First-principles data

According to r²SCAN, Co3Ni in I4/mmm has an atomic volume of 10.7 Å³/atom. At the r2SCAN+D3(BJ) level, C23H11F5Se2S2 in P-1 shows an E_f of -0.19 eV per atom. According to PBEsol, AuHg2GaTe4 in I-4 (remark: without LO-TO splitting) has a highest phonon wavenumber at q = 0 (without LO–TO splitting) of 196 1/cm. According to r²SCAN, MgIn2N in P6_3/mmc has an atomic volume of 18.3 Å³/atom.